Relaxed structures from a DFT study of interstitial H near the interface of ZrO2/SiO2 on Si(001)

They can include metastable forms and reference structures, such as a clean host or a free molecule. Learned potentials proposed many of the starting structures, and made any amorphous part.

A periodic cell (H5O130Si122Zr33, charge +1), relaxed in r2SCAN:
290
Lattice="10.8885 0 0 0 10.8885 0 1.0815 -0.3679 38.1182" pbc="T T T"
O 2.871 2.736 0.141
O 8.336 8.116 0.205
Si 4.048 3.863 0.308
Si 9.472 9.279 0.301
Si 1.614 1.736 0.433
Si 2.015 7.052 0.422
Si 4.115 9.383 0.429
Si 7.218 6.977 0.523
Si 7.528 1.805 0.593
Si 9.2 3.583 0.62
Si 2.847 0.055 1.625
Si 0.256 8.16 1.574
Si 8.497 0.03 1.744
Si 5.691 2.79 1.671
Si 8.33 5.391 1.814
Si 3.05 5.466 1.751
Si 5.649 8.203 1.76
Si 0.123 2.771 1.866
Si 4.289 1.384 2.991
Si 9.801 6.802 3.021
Si 1.551 9.544 3.02
Si 1.577 4.163 3.092
Si 7.047 9.58 3.069
Si 9.806 1.306 3.213
Si 6.947 4.112 3.175
Si 4.364 6.813 3.152
Si 5.646 0.038 4.403
Si 2.948 2.745 4.394
Si 2.933 8.2 4.405
Si 8.421 8.176 4.389
Si 0.278 -0.039 4.513
Si 8.37 2.718 4.457
Si 0.234 5.499 4.46
Si 5.669 5.476 4.554
Si 1.627 1.383 5.809
Si 7.001 1.375 5.798
Si 4.271 4.09 5.818
Si 9.752 4.103 5.794
Si 7.078 6.847 5.826
Si 1.588 6.857 5.8
Si 9.755 9.51 5.812
Si 4.304 9.554 5.783
Si 8.383 0.011 7.129
Si 0.234 2.742 7.149
Si 2.933 5.485 7.149
Si 2.971 0.03 7.18
Si 5.656 2.741 7.156
Si 8.414 5.463 7.184
Si 0.226 8.173 7.18
Si 5.682 8.204 7.156
Si 4.335 1.391 8.544
Si 9.736 1.375 8.492
Si 1.584 4.13 8.505
Si 7.017 4.097 8.515
Si 4.314 6.823 8.51
Si 1.59 9.541 8.519
Si 7.049 9.562 8.518
Si 9.765 6.823 8.556
Si 11.077 -0.005 9.846
Si 5.716 0.034 9.887
Si 8.366 2.722 9.867
Si 2.976 2.802 9.851
Si 5.669 5.462 9.88
Si 11.125 5.461 9.899
Si 2.972 8.193 9.878
Si 8.388 8.196 9.894
Si 1.584 1.398 11.087
Si 9.706 4.105 11.203
Si 1.608 6.835 11.242
Si 7.008 6.838 11.24
Si 4.379 9.544 11.222
Si 7.046 1.372 11.302
Si 4.335 4.123 11.291
Si 9.727 9.554 11.285
Si 2.996 0.107 12.413
Si 11.079 2.677 12.44
Si 2.988 5.53 12.634
Si 8.37 5.491 12.582
Si 11.132 8.193 12.597
Si 8.349 -0.022 12.714
Si 5.697 2.745 12.669
Si 5.699 8.187 12.668
Si 1.542 4.056 13.727
Si 1.697 9.629 13.753
Si 4.301 1.333 13.95
Si 9.802 1.354 13.935
Si 7.043 4.146 14.019
Si 9.754 6.84 13.958
Si 4.275 6.918 14.1
Si 7.024 9.502 14.18
Si 2.636 2.53 15.077
Si 10.958 5.203 15.091
Si 0.574 0.21 15.153
Si 8.746 3.005 15.188
Si 3.306 8.801 15.235
Si 5.892 5.755 15.343
Si 5.119 10.425 15.26
Si 8.255 7.866 15.487
O 1.588 1.401 15.647
O 9.862 4.109 15.71
O 7.077 6.782 15.802
H 0.855 5.83 16.18
O 3.074 3.37 16.408
O 8.152 2.247 16.513
O 11.169 10.244 16.534
H 5.383 -0.036 16.666
O 2.518 8.711 16.711
O 5.235 5.317 16.774
O 8.907 8.114 16.994
Si 1.266 9.385 17.508
Si 2.599 3.419 17.947
Si 7.911 2.693 18.039
O 10.038 5.931 18.041
O 6.462 3.42 18.111
O 1.086 4.028 18.088
Si 5.349 4.591 18.195
Si 9.812 7.524 18.206
O 11.256 8.241 18.21
O 2.641 1.926 18.544
O 9.242 3.503 18.513
O 3.834 4.21 18.672
Si 10.518 4.51 18.659
O 1.852 10.316 18.694
O 7.722 1.402 18.967
O 5.955 5.537 19.375
Si 1.986 0.819 19.489
O 9.095 7.782 19.675
O 11.413 1.409 19.948
O 6.793 10.096 20.024
Si 7.671 0.55 20.314
O 10.738 4.699 20.252
O 9.222 0.228 20.716
O 2.854 0.6 20.832
Si 6.356 5.144 20.897
Si 10.49 1.072 21.213
O 7.814 4.526 21.203
Zr 6.058 8.731 21.233
Si 9.271 7.987 21.27
O 5.238 4.102 21.513
O 7.122 1.321 21.625
O 6.311 6.614 21.605
O 10.363 9.017 21.735
H 5.021 1.8 21.792
O 3.316 5.815 21.755
Zr 9.751 4.477 21.88
O 4.188 8.316 22.003
O 7.894 8.486 22.047
O 10.04 2.387 22.125
O 9.408 6.582 22.116
O 1.602 7.753 22.21
O 2.707 3.25 22.265
Si 3.853 4.382 22.289
O 11.388 0.37 22.396
Si 3.063 7.235 22.458
O 4.764 1.593 22.704
O 5.812 10.049 22.689
Zr 2.755 1.039 22.759
O 11.294 4.873 23.244
Zr 0.712 9.232 23.238
Zr 7.616 6.657 23.381
Zr 6.61 0.907 23.518
O 2.655 9.985 23.477
O 3.876 4.586 23.949
O 6.414 5.095 23.895
O 1.504 1.956 24.021
O 8.831 4.876 23.99
O 3.379 7.234 24.122
Zr 4.56 9.216 24.138
Zr 10.387 1.634 24.222
O 5.955 7.675 24.246
O 8.338 1.942 24.266
Zr 1.855 3.932 24.299
O 11.454 7.842 24.756
O 10.596 10.629 24.823
O 5.965 2.241 24.899
Zr 10.408 6.002 24.872
O 8.764 7.434 24.874
Zr 7.415 3.715 25.087
Zr 5.029 6.01 25.129
O 6.17 10.406 25.12
O 3.661 0.73 25.254
O 10.895 3.272 25.434
O 1.41 5.567 25.594
O 3.736 8.894 26.045
O 2.654 3.195 26.11
Zr 2.145 7.411 26.114
O 5.535 4.234 26.168
Zr 4.469 2.427 26.282
O 6.782 6.228 26.441
O 3.762 6.191 26.689
O 8.541 9.701 26.674
O 9.784 5.968 26.759
Zr 8.319 7.53 26.907
Zr 10.447 10.424 26.916
Zr 2.999 10.566 26.922
O 1.405 0.857 27.002
O 7.896 3.613 27.021
O 1.249 9.177 26.964
Zr 6.665 10.43 27.05
O 9.881 1.482 27.061
Zr 0.888 2.793 27.301
O 4.786 0.726 27.536
O 6.455 8.605 27.754
Zr 6.482 4.838 28.031
O 1.826 6.918 28.193
O 9.955 7.939 28.194
O 7.297 1.031 28.271
O 4.951 3.283 28.34
O 10.335 3.914 28.378
Zr 8.858 2.444 28.531
O 2.245 3.792 28.517
Zr 3.234 5.547 28.657
O 8.005 6.125 28.715
Zr 9.941 5.871 28.973
O 5.181 6.219 29.047
O 2.762 9.704 28.957
O 10.571 10.375 29.024
Zr 11.694 8.561 29.141
Zr 5.658 1.701 29.445
O 0.88 1.899 29.542
O 7.266 3.402 29.57
Zr 5.767 8.163 29.641
O 5.435 10.385 29.827
O 3.734 1.446 30.058
O 11.07 6.983 30.31
Zr 2.359 2.94 30.416
O 9.221 1.85 30.45
O 2.918 5.107 30.56
O 7.402 8.141 30.608
Zr 3.545 10.291 30.654
Zr 10.878 0.507 30.784
O 9.552 4.67 30.942
O 0.978 9.406 31.049
O 4.363 8.396 31.059
O 5.839 2.484 31.445
Zr 7.919 3.25 31.602
O 1.954 0.9 31.794
O 1.054 3.698 31.863
Si 10.579 4.519 32.176
O 7.054 4.956 32.25
Si 7.718 8.4 32.177
O 3.517 3.372 32.272
O 9.187 7.865 32.44
Zr 11.19 7.911 32.37
O 9.875 0.079 32.484
O 2.414 7.219 32.494
O 7.455 9.957 32.498
Si 4.84 2.589 32.736
Zr 2.531 5.184 32.697
O 7.813 1.705 32.825
O 11.229 5.838 32.826
O 3.19 9.842 32.866
O 6.506 7.597 32.993
Si 8.4 0.241 33.136
O 4.274 1.11 33.111
Si 2.756 0.489 33.178
O 4.732 5.944 33.194
Zr 4.069 7.973 33.236
O 9.761 3.603 33.272
Si 6.381 5.935 33.318
O 5.458 3.319 34.053
O 11.207 8.743 34.163
O 1.931 0.778 34.499
O 2.419 5.207 34.65
O 7.212 5.814 34.707
O 8.245 0.062 34.75
Si 9.99 3.437 34.939
O 3.398 7.612 35.059
O 11.516 2.877 35.258
O 8.789 2.505 35.444
O 9.255 7.473 35.437
O 3.49 2.547 35.511
O 9.655 4.914 35.49
Si 1.964 1.949 35.639
Si 5.118 2.802 35.587
Si 10.742 8.154 35.593
O 6.2 1.571 35.727
Si 8.5 6.057 35.688
Si 2.415 6.448 35.692
Si 7.811 1.243 35.773
O 11.802 6.985 35.949
O 5.447 3.819 36.816
O 10.805 9.243 36.817
O 1.881 1.258 37.098
O 2.849 5.876 37.139
O 7.872 5.996 37.178
O 8.172 0.781 37.263
H 5.839 9.579 37.328
H 10.76 3.631 37.403
O 4.114 7.875 38.07

A periodic cell (H5O130Si122Zr33, charge +1), relaxed in r2SCAN:
290
Lattice="10.8885 0 0 0 10.8885 0 1.0815 -0.3679 38.1182" pbc="T T T"
O 2.865 2.736 0.134
O 8.333 8.115 0.206
Si 4.042 3.863 0.3
Si 9.465 9.282 0.3
Si 1.605 1.739 0.431
Si 2.013 7.057 0.416
Si 4.115 9.388 0.431
Si 7.214 6.978 0.528
Si 7.523 1.808 0.595
Si 9.197 3.586 0.621
Si 2.843 0.059 1.625
Si 0.255 8.163 1.571
Si 8.494 0.032 1.746
Si 5.686 2.794 1.67
Si 3.047 5.469 1.745
Si 8.329 5.393 1.818
Si 5.647 8.207 1.765
Si 0.12 2.775 1.868
Si 4.287 1.387 2.992
Si 9.802 6.804 3.022
Si 1.55 9.545 3.021
Si 1.578 4.165 3.093
Si 7.047 9.582 3.073
Si 9.805 1.307 3.215
Si 6.945 4.113 3.177
Si 4.362 6.813 3.151
Si 5.646 0.041 4.406
Si 2.949 2.747 4.397
Si 2.933 8.201 4.407
Si 8.422 8.178 4.393
Si 0.279 -0.038 4.515
Si 8.369 2.718 4.461
Si 0.235 5.502 4.463
Si 5.669 5.479 4.554
Si 1.629 1.384 5.812
Si 7.002 1.376 5.804
Si 4.275 4.092 5.82
Si 9.754 4.104 5.798
Si 7.079 6.847 5.828
Si 1.59 6.858 5.805
Si 9.757 9.511 5.816
Si 4.305 9.554 5.786
Si 8.386 0.011 7.135
Si 2.974 0.03 7.185
Si 0.237 2.742 7.154
Si 5.661 2.746 7.161
Si 2.936 5.484 7.154
Si 8.417 5.463 7.188
Si 0.229 8.175 7.186
Si 5.685 8.204 7.16
Si 4.338 1.395 8.545
Si 9.742 1.374 8.5
Si 1.589 4.128 8.511
Si 7.026 4.095 8.525
Si 4.319 6.821 8.515
Si 1.593 9.542 8.528
Si 7.053 9.56 8.524
Si 9.769 6.823 8.56
Si 5.723 0.042 9.885
Si 11.081 -0.004 9.859
Si 8.379 2.721 9.88
Si 2.979 2.798 9.862
Si 5.675 5.461 9.887
Si 11.129 5.459 9.902
Si 2.977 8.191 9.882
Si 8.395 8.196 9.902
Si 1.586 1.398 11.107
Si 9.726 4.1 11.218
Si 1.609 6.832 11.245
Si 7.019 6.834 11.246
Si 4.383 9.555 11.213
Si 7.056 1.367 11.311
Si 4.344 4.117 11.297
Si 9.731 9.555 11.299
Si 2.996 0.097 12.425
Si 11.095 2.678 12.477
Si 2.991 5.525 12.631
Si 8.385 5.482 12.589
Si 5.714 8.212 12.648
Si 11.137 8.19 12.608
Si 8.357 -0.021 12.736
Si 5.707 2.737 12.677
Si 1.57 4.054 13.768
Si 1.697 9.623 13.775
Si 4.313 1.316 13.954
Si 9.809 1.35 13.972
Si 7.064 4.13 14.024
Si 9.763 6.834 13.968
Si 4.283 6.947 14.047
Si 7.031 9.495 14.198
Si 2.666 2.508 15.106
Si 10.971 5.207 15.11
Si 0.583 0.201 15.189
Si 8.76 3 15.239
Si 5.898 5.781 15.259
Si 3.301 8.78 15.252
Si 5.117 10.408 15.278
Si 8.268 7.853 15.508
O 1.602 1.393 15.667
O 9.874 4.119 15.737
O 7.086 6.766 15.809
H 0.861 5.847 16.196
O 3.141 3.274 16.464
O 8.2 2.255 16.591
O 5.114 5.339 16.619
O 11.208 10.259 16.59
H 5.382 -0.039 16.68
O 2.495 8.646 16.72
O 8.929 8.099 17.013
Si 1.305 9.391 17.556
Si 2.679 3.43 17.994
O 6.568 3.668 18.021
Si 7.935 2.804 18.085
O 1.156 4.026 18.096
Si 5.368 4.751 18.08
O 10.111 5.964 18.083
Si 9.815 7.549 18.261
O 11.237 8.325 18.316
O 9.335 3.509 18.561
O 3.9 4.303 18.65
O 2.773 2.004 18.748
Si 10.602 4.538 18.68
O 2.029 10.327 18.674
O 7.531 1.626 19.095
O 6.003 5.845 19.111
Si 2.11 0.784 19.559
O 9.017 7.757 19.703
O 0.605 1.289 19.927
O 6.666 10.188 20.01
Si 7.596 0.612 20.326
O 10.876 4.755 20.27
O 9.175 0.228 20.486
Si 6.51 5.377 20.578
O 7.981 4.764 20.842
O 2.952 0.559 20.927
H 3.685 3.025 20.958
Si 10.433 1.025 21.09
O 5.5 4.261 21.148
Si 9.201 8.02 21.296
Zr 5.989 8.9 21.314
O 6.44 6.79 21.408
O 10.427 8.936 21.621
O 7.172 1.206 21.767
Zr 9.739 4.489 21.778
O 10.022 2.412 21.903
O 3.595 3.062 21.922
O 3.562 5.684 21.995
O 4.194 8.236 22.079
O 7.859 8.657 22.101
O 9.33 6.631 22.203
O 1.626 7.58 22.258
O 11.116 0.285 22.372
Si 4.531 4.424 22.478
Si 3.106 7.115 22.53
O 5.346 10.349 22.658
Zr 3.275 0.994 22.837
Zr 0.742 9.197 23.165
O 11.151 4.764 23.307
Zr 7.447 6.629 23.316
O 5.976 5.02 23.444
O 2.613 9.948 23.363
O 1.735 2.057 23.561
Zr 6.679 0.799 23.662
O 5.034 1.943 23.722
Zr 10.537 1.566 23.982
O 8.567 4.913 24.005
O 3.799 4.306 24.059
O 8.505 1.955 24.156
O 3.33 7.148 24.215
O 5.867 7.586 24.182
Zr 4.453 9.181 24.235
Zr 1.802 3.953 24.436
O 10.734 -0.226 24.828
Zr 10.279 6.112 24.759
O 8.628 7.488 24.807
O 11.419 7.859 24.756
O 6.218 10.112 25.003
Zr 4.984 5.886 25.141
O 3.684 0.364 25.151
Zr 7.579 3.514 25.23
O 11.03 2.98 25.402
O 1.228 5.525 25.634
O 6.627 1.623 25.698
Zr 4.519 2.208 25.803
O 5.668 3.987 25.957
O 2.679 2.989 26.101
O 3.708 8.761 26.15
Zr 2.092 7.328 26.153
O 6.686 6.191 26.354
O 3.675 5.944 26.625
O 9.66 5.986 26.636
O 8.578 9.781 26.592
Zr 8.251 7.606 26.842
Zr 6.773 -0.236 26.916
Zr 10.499 10.412 26.904
O 1.461 0.748 27.034
O 1.27 9.111 27.009
O 8.025 3.701 27.089
Zr 3.034 10.462 27.054
O 9.915 1.44 27.23
Zr 0.926 2.682 27.356
O 4.723 0.857 27.453
O 6.489 8.772 27.683
Zr 6.497 4.883 28.037
O 9.962 7.934 28.076
O 1.887 6.87 28.217
O 10.378 3.943 28.348
O 7.282 1.102 28.374
O 4.914 3.614 28.512
O 2.239 3.746 28.518
Zr 8.914 2.458 28.641
Zr 3.328 5.457 28.682
O 7.973 6.205 28.663
Zr 9.914 5.883 28.881
O 5.204 6.35 28.957
O 2.773 9.673 29.018
O 10.587 10.321 29.035
Zr 11.698 8.521 29.143
Zr 5.599 1.859 29.372
O 0.841 1.868 29.535
O 7.284 3.459 29.583
Zr 5.782 8.296 29.56
O 5.404 10.456 29.796
O 3.709 1.484 30.035
O 10.994 6.963 30.26
Zr 2.317 2.933 30.42
O 9.231 1.844 30.527
O 2.9 5.081 30.569
O 7.384 8.186 30.58
Zr 3.594 10.327 30.694
Zr 10.869 0.451 30.802
O 9.516 4.651 30.917
O 4.413 8.444 31.065
O 0.934 9.364 31.064
O 5.812 2.502 31.425
Zr 7.889 3.247 31.635
O 1.931 0.88 31.79
O 1.017 3.682 31.867
Si 10.54 4.509 32.151
Si 7.678 8.396 32.159
O 3.476 3.354 32.286
O 7.038 4.952 32.27
O 9.143 7.85 32.432
Zr 11.142 7.893 32.372
O 9.838 0.039 32.487
O 2.395 7.203 32.457
O 7.409 9.944 32.518
Si 4.815 2.58 32.719
Zr 2.496 5.171 32.701
O 7.771 1.686 32.842
O 11.196 5.827 32.804
O 3.161 9.83 32.875
O 6.473 7.583 32.974
Si 8.366 0.222 33.143
O 4.255 1.087 33.063
Si 2.73 0.476 33.179
O 4.706 5.925 33.2
Zr 4.05 7.957 33.202
O 9.721 3.605 33.263
Si 6.354 5.933 33.325
O 5.441 3.294 34.041
O 11.182 8.729 34.158
O 1.912 0.78 34.499
O 2.382 5.21 34.65
O 7.181 5.825 34.719
O 8.232 0.049 34.761
Si 9.964 3.437 34.93
O 3.372 7.614 35.036
O 11.493 2.878 35.247
O 8.769 2.501 35.44
O 9.235 7.472 35.442
O 3.474 2.544 35.501
O 9.629 4.913 35.483
Si 1.944 1.955 35.636
Si 5.103 2.792 35.581
Si 10.722 8.152 35.596
O 6.183 1.56 35.729
Si 8.477 6.058 35.691
Si 2.398 6.457 35.686
Si 7.796 1.236 35.776
O 11.784 6.988 35.958
O 5.436 3.814 36.804
O 10.789 9.248 36.814
O 1.865 1.268 37.097
O 2.846 5.887 37.131
O 7.861 5.994 37.187
O 8.161 0.784 37.267
H 5.843 9.584 37.332
H 10.756 3.633 37.403
O 4.116 7.88 38.068

A periodic cell (H5O130Si122Zr33, net moment 1 μB), relaxed in r2SCAN:
290
Lattice="10.8885 0 0 0 10.8885 0 1.0815 -0.3679 38.1182" pbc="T T T"
O 2.86 2.732 0.157
O 8.321 8.115 0.219
Si 4.04 3.858 0.298
Si 9.463 9.273 0.29
Si 1.597 1.736 0.429
Si 2.004 7.045 0.398
Si 4.104 9.384 0.433
Si 7.203 6.973 0.515
Si 7.516 1.801 0.583
Si 9.187 3.58 0.622
Si 2.829 0.052 1.627
Si 0.245 8.149 1.564
Si 8.485 0.024 1.736
Si 5.679 2.782 1.668
Si 3.035 5.462 1.739
Si 8.312 5.386 1.814
Si 5.635 8.196 1.762
Si 0.107 2.765 1.869
Si 4.275 1.379 2.991
Si 9.787 6.795 3.018
Si 1.534 9.533 3.018
Si 1.565 4.158 3.089
Si 4.346 6.805 3.148
Si 7.035 9.575 3.067
Si 9.788 1.298 3.213
Si 6.93 4.104 3.176
Si 5.63 0.029 4.404
Si 2.932 2.738 4.395
Si 2.915 8.19 4.406
Si 8.405 8.168 4.389
Si 8.352 2.708 4.461
Si 0.217 5.49 4.46
Si 0.26 10.838 4.513
Si 5.648 5.467 4.554
Si 1.609 1.373 5.81
Si 6.983 1.364 5.803
Si 4.253 4.081 5.823
Si 9.736 4.092 5.797
Si 1.57 6.846 5.804
Si 7.06 6.837 5.826
Si 4.287 9.543 5.785
Si 9.737 9.499 5.817
Si 8.363 -0.003 7.137
Si 2.953 0.018 7.183
Si 0.216 2.728 7.155
Si 5.638 2.73 7.162
Si 2.912 5.472 7.157
Si 8.395 5.45 7.186
Si 0.207 8.16 7.186
Si 5.663 8.191 7.161
Si 4.316 1.379 8.549
Si 9.718 1.361 8.501
Si 1.563 4.115 8.516
Si 7 4.083 8.523
Si 4.295 6.809 8.517
Si 1.571 9.529 8.525
Si 7.029 9.547 8.529
Si 9.745 6.808 8.563
Si 5.694 0.024 9.895
Si 11.057 -0.021 9.857
Si 8.348 2.707 9.879
Si 2.955 2.784 9.863
Si 5.649 5.445 9.889
Si 11.099 5.442 9.912
Si 2.951 8.179 9.884
Si 8.368 8.177 9.905
Si 1.562 1.381 11.103
Si 9.684 4.084 11.226
Si 1.585 6.819 11.248
Si 4.354 9.534 11.227
Si 7.027 1.358 11.316
Si 4.317 4.103 11.302
Si 6.99 6.815 11.253
Si 9.705 9.537 11.296
Si 2.968 0.086 12.431
Si 11.061 2.656 12.466
Si 2.964 5.511 12.637
Si 8.34 5.461 12.609
Si 11.108 8.172 12.609
Si 8.328 -0.039 12.728
Si 5.677 2.727 12.691
Si 5.679 8.179 12.663
Si 1.53 4.039 13.749
Si 1.669 9.607 13.774
Si 4.278 1.31 13.966
Si 9.782 1.326 13.961
Si 9.732 6.816 13.968
Si 7.013 4.119 14.064
Si 4.253 6.913 14.081
Si 6.999 9.481 14.189
Si 2.622 2.512 15.105
Si 10.939 5.185 15.11
Si 0.555 0.181 15.193
Si 8.728 2.97 15.228
Si 3.275 8.767 15.251
Si 5.09 10.397 15.277
Si 5.848 5.761 15.351
Si 8.236 7.847 15.496
O 1.565 1.385 15.649
O 9.845 4.086 15.716
O 7.056 6.763 15.803
H 0.841 5.814 16.191
O 3.057 3.322 16.446
O 8.176 2.199 16.559
O 11.187 10.236 16.586
H 5.363 -0.059 16.678
O 2.478 8.636 16.712
O 5.111 5.401 16.761
O 8.9 8.108 16.985
Si 1.274 9.352 17.558
Si 2.583 3.385 17.993
O 6.478 3.557 17.952
O 10.018 5.924 18.018
Si 7.867 2.73 18.057
O 1.065 3.994 18.102
Si 5.308 4.652 18.17
Si 9.773 7.514 18.229
O 11.216 8.245 18.259
O 9.23 3.487 18.544
O 2.647 1.903 18.611
O 3.821 4.207 18.677
Si 10.502 4.514 18.677
O 1.96 10.259 18.707
O 7.483 1.513 19.021
O 5.925 5.59 19.339
Si 2.041 0.75 19.551
O 8.993 7.756 19.659
O 11.429 1.252 19.932
O 6.633 10.11 20.031
H 5.009 1.845 20.119
O 10.741 4.771 20.247
Si 7.529 0.564 20.313
O 9.114 0.235 20.511
O 2.902 0.551 20.9
Si 6.383 5.215 20.85
Si 10.379 1.02 21.115
O 7.834 4.568 21.106
Si 9.199 8.017 21.254
Zr 5.967 8.829 21.367
O 5.308 4.168 21.502
O 6.365 6.68 21.563
O 10.396 8.962 21.592
O 7.084 1.229 21.711
O 3.267 5.754 21.743
O 10.023 2.414 21.93
Zr 9.731 4.475 21.863
O 4.12 8.237 21.961
O 9.331 6.615 22.117
O 7.861 8.613 22.074
O 2.877 3.138 22.203
Si 3.913 4.362 22.26
O 1.532 7.652 22.251
O 11.04 0.282 22.404
Si 3.01 7.171 22.464
O 5.322 10.332 22.641
Zr 3.178 1.02 22.811
O 11.309 4.813 23.203
Zr 0.676 9.219 23.191
Zr 7.589 6.649 23.393
O 2.567 9.954 23.368
Zr 6.59 0.867 23.614
O 4.903 1.974 23.681
O 1.625 1.801 23.814
O 3.87 4.584 23.917
O 6.475 5.025 23.923
Zr 10.438 1.536 24.042
O 8.867 4.878 23.997
O 8.421 2.005 24.085
O 3.34 7.193 24.132
O 5.885 7.633 24.116
Zr 1.864 3.823 24.224
Zr 4.426 9.207 24.224
Zr 10.432 6.021 24.822
O 11.463 7.834 24.777
O 10.641 10.605 24.838
O 8.73 7.464 24.863
O 6.252 10.148 24.959
Zr 7.531 3.629 25.136
Zr 5.034 5.943 25.087
O 3.734 0.31 25.176
O 10.995 3.089 25.333
O 6.598 1.68 25.644
O 1.388 5.466 25.56
Zr 4.547 2.211 25.833
O 2.719 3.026 25.99
O 5.602 4.02 26.05
Zr 2.139 7.306 26.134
O 3.729 8.747 26.14
O 6.706 6.278 26.44
O 3.763 6.017 26.638
O 8.599 9.771 26.62
O 9.784 5.999 26.704
Zr 6.801 -0.225 26.859
Zr 8.302 7.595 26.88
Zr 10.519 10.411 26.913
O 1.481 0.787 26.997
O 8.01 3.751 27.044
O 1.296 9.127 27.006
Zr 3.043 10.461 27.028
O 9.934 1.465 27.144
Zr 0.944 2.738 27.242
O 4.729 0.878 27.47
O 6.482 8.831 27.693
Zr 6.507 4.91 28.022
O 9.988 7.966 28.126
O 1.872 6.848 28.191
O 7.285 1.124 28.323
O 10.406 3.933 28.33
O 2.262 3.751 28.451
Zr 8.909 2.484 28.554
O 4.913 3.655 28.586
Zr 3.363 5.463 28.642
O 8.033 6.192 28.681
Zr 9.972 5.883 28.887
O 5.215 6.387 28.997
O 2.826 9.656 29.008
O 10.623 10.345 29.03
Zr 0.852 8.527 29.133
Zr 5.614 1.863 29.364
O 0.871 1.883 29.527
Zr 5.783 8.329 29.549
O 7.307 3.462 29.564
O 5.417 10.5 29.838
O 3.717 1.5 30.034
O 11.048 6.981 30.282
Zr 2.335 2.96 30.37
O 9.241 1.857 30.466
O 2.862 5.112 30.532
O 7.4 8.214 30.557
Zr 3.593 10.352 30.692
Zr 10.888 0.49 30.771
O 9.558 4.655 30.92
O 4.438 8.48 31.09
O 0.98 9.388 31.053
O 5.849 2.495 31.426
Zr 7.925 3.249 31.584
O 1.951 0.895 31.793
O 1.053 3.686 31.87
Si 7.707 8.418 32.131
O 3.523 3.393 32.239
Si 10.58 4.516 32.154
O 7.072 4.953 32.256
Zr 11.172 7.91 32.339
O 9.173 7.875 32.408
O 9.872 0.066 32.477
O 2.421 7.226 32.453
O 7.44 9.964 32.507
Si 4.838 2.603 32.701
Zr 2.526 5.19 32.66
O 7.817 1.713 32.835
O 11.227 5.841 32.801
O 3.186 9.854 32.898
O 6.513 7.597 32.958
Si 8.399 0.244 33.123
O 4.261 1.127 33.086
Si 2.743 0.498 33.179
O 4.738 5.946 33.174
Zr 4.078 7.979 33.182
O 9.763 3.617 33.272
Si 6.384 5.946 33.294
O 5.446 3.317 34.038
O 11.2 8.736 34.149
O 1.919 0.797 34.502
O 2.412 5.212 34.625
O 8.256 0.066 34.746
O 7.199 5.833 34.703
Si 9.985 3.451 34.928
O 3.402 7.619 35.035
O 11.509 2.896 35.274
O 9.252 7.477 35.444
O 8.791 2.515 35.452
O 3.487 2.551 35.523
O 9.643 4.921 35.497
Si 1.956 1.966 35.636
Si 5.115 2.803 35.567
Si 10.746 8.15 35.576
O 6.2 1.575 35.719
Si 8.488 6.065 35.676
Si 2.423 6.458 35.656
Si 7.813 1.248 35.756
O 11.809 6.99 35.949
O 5.441 3.809 36.812
O 10.798 9.236 36.813
O 1.868 1.27 37.099
O 2.856 5.88 37.114
O 7.859 6.001 37.173
O 8.16 0.785 37.255
H 5.834 9.585 37.34
H 10.757 3.636 37.412
O 4.104 7.878 38.076
